Computed values

| formula | symmetry | case | method | result | experiment |
|---|---|---|---|---|---|
| Hf₂ZrS₄Se₂ | C2/m, no. 12 | 2D slab, 2-layer stack | MACE-MPA-0+D3(BJ) (machine-learned potential) | cleavage energy E_cl 0.44 J m⁻² | - |
| CdZn4S3Se2 | Cm | P substituting for Se (site 2 of 2), 1 in 6 | DFT (LDA) | lattice constant a 6.681 Å; unit cell dimension b 3.857 Å; c-axis length 16.20 Å; doped-site bond distance d_avg, averaged over the 4 nearest neighbours 2.276 Å; lattice volume change on a per-atom basis -1.058 % | - |
| chalcopyrite cadmium silicon diarsenide | I4̄2d, no. 122 | - | DFT-PBE | lattice constant a 5.978 Å; c-axis length 11.10 Å; theoretical density 4.863 g/cm3; mean distance to the closest neighbouring atom 2.465 Å; minimum interatomic distance 2.396 Å | a = 5.884, c = 10.882 Å (chalcopyrite, 298 K), density = 5.117 g/cm³ (chalcopyrite, X-ray) |
| PbCdSeTe | R3m, no. 160 | - | DFT (LDA) | elastic stiffness c33 80.52 GPa; elastic stiffness c44 30.58 GPa; Poisson's ratio (Hill) 0.317 | - |